Simulation summary

formula & case & theory & remark & log10 of the forward rate constant in s⁻¹ (200 °C) & log10 of the forward rate constant in s⁻¹ (300 °C) & log10 of the forward rate constant in s⁻¹ (400 °C) & log10 of the backward rate constant in s⁻¹ (300 °C, per site at unit coverages) \\
\hline
the reaction Ru(acac)(CO)* → Ru(CO)* + acac* on Ru(10-15) & acac: acetylacetonate & harmonic transition-state theory on rev-vdW-DF2 & this method missed its lab check on barriers; the barrier may be too low, as DFT didn't follow the whole path & 7.3 & 8.2 & 8.9 & 7.0 \\